r2SCAN predicts that YbMgNiH4 (P2_13) has a highest phonon frequency of 1611 cm-1, a mean phonon frequency of 642 cm-1, a Debye temperature of the mean phonon frequency of 1231 K, a widest phonon gap of 600 cm-1, a zero point energy of 119.4 meV/atom and an isochoric specific heat at 298 K of 0.375 J/(g K).

r2SCAN predicts that CrON (C2/m) has a highest phonon frequency of 1150 cm-1, a mean phonon frequency of 486 cm-1, a Debye temperature of the mean phonon frequency of 932 K, a widest phonon gap of 415 cm-1, a zero point energy of 90.4 meV/atom and an isochoric specific heat at 298 K of 0.593 J/(g K).